DFT results

A substitutional carbon impurity at the silicon site paired with an oxygen vacancy in quartz (silica) (#154) (charge +1, spin 1/2, about C1 symmetry, nucleus: O with 2 Si at 1.62 Å, 1.62 Å from the atom with the most spin, the higher in isotropic coupling's size of 2 such) was studied in PBEsol on HSE06 geometries (remark: this charge is never the stable one), where its isotropic ¹⁷O hyperfine coupling a equals -96.3 MHz, its axial ¹⁷O hyperfine coupling b (A∥ = a + 2b) equals -8.20 MHz, its quadrupole coupling eQVzz/h of ¹⁷O equals -5.17 MHz and its net spin on the atom (in its Voronoi cell) equals 0.062 electrons.
A substitutional carbon impurity at the aluminum site paired with a substitutional nitrogen impurity at the oxygen site in alpha-alumina (charge +1, spin 1/2, about C1 symmetry, nucleus: O with 1 C at 1.31 Å and 2 Al at 2.02 to 2.21 Å, 2.3 Å from the atom with the most spin) was studied in r²SCAN on HSE06 geometries (remark: this charge is never the stable one; in a test radical the isotropic part was over 25% off the all-electron value), where its isotropic ¹⁷O hyperfine coupling a equals -4.60 MHz and its axial ¹⁷O hyperfine coupling b (A∥ = a + 2b) equals -7.01 MHz.
Within HSE06, ruthenium at an interstitial site in m-hafnium oxide (charge +3, spin 1/2, about Ci symmetry, nucleus: O with 3 Hf at 2.06 to 2.08 Å, 3.7 Å from the atom with the most spin, mean of 2 alike) is found to have an isotropic ¹⁷O hyperfine coupling a of -0.96 MHz, an axial ¹⁷O hyperfine coupling b (A∥ = a + 2b) of -0.74 MHz, a quadrupole coupling eQVzz/h of ¹⁷O of -0.81 MHz, a field-gradient asymmetry η of 0.85, a net spin on the atom (in its Voronoi cell) of 0.003 electrons and a net p spin on the atom (in its PAW sphere) of 0.003 electrons.